## P-site vacancy close to the HfO2/InP(001) interface (In-terminated substrate), 2.0 Å into the InP from interface 2, the lower cation-terminated (001) face of InP against HfO2, at a site bonded to 4 In
HSE06 results
remark: one site in one model; includes a wider rearrangement of the stack; this method missed its lab check
Franck–Condon (vertical) charge transition level, 0 → -1, above the InP valence band edge: 1.66 eV
reorganization energy in the final charge state, q = 0 → -1: 0.47 eV
Franck–Condon (vertical) charge transition level, -1 → 0, above the InP valence band edge: 0.72 eV
reorganization energy in the final charge state, q = -1 → 0: 0.46 eV
mass-weighted structural difference between the equilibrium geometries in charge states 0 and -1: 4.7 amu^½ Å

## V_In near the Al2O3/In-terminated InP(001) interface, 0.2 Å from interface 1 toward the InP bulk, top cation-terminated (001) InP/Al2O3 boundary, bonds to 3 O + 2 P
HSE06 results
remark: one site in one model; a metastable level; the defect moves or rebonds away from this site; includes a wider rearrangement of the stack; this method missed its lab check
Franck–Condon (vertical) charge transition level, +2 → +1, above the InP valence band edge: 0.89 eV
reorganization energy in the final charge state, q = +2 → +1: 0.87 eV
mass-weighted structural difference between the equilibrium geometries in charge states +2 and +1: 3.9 amu^½ Å